Computed values

Ag on Si's site in 4H-SiC (P63mc) (4H polytype, hexagonal (h) Si site, neutral, 3 unpaired electrons) was studied in HSE06 (partly with r2SCAN force constants) + T-matrix (remark: not checked against measurements; leaves out scattering by the defect's spin or reorientation; from a small supercell, whose images affect the defect strongly), where its resonant phonon-scattering frequency equals 3.8 THz.